Simulation summary

Formula, Space group, Theory, ΔH_mix relative to SrInSn (P63/mmc) and SrAlSn (P63/mmc) [meV per atom]
intermetallic Sr4AlIn3Sn4, No. 156, r²SCAN, 6.406